{"formula": "Hf₁₆Ta₄TlC₁₆Sb₈", "sg": "P3̄m1", "case": "element: Sb", "xc": "r2SCAN+rVV10, calibrated", "isomer shift of ¹²¹Sb [mm/s]": -2.25}
{"formula": "ScSbO2", "sg": "R-3m", "case": "element: Sb", "xc": "r2SCAN, calibrated", "isomer shift of ¹²¹Sb [mm/s]": -5.89}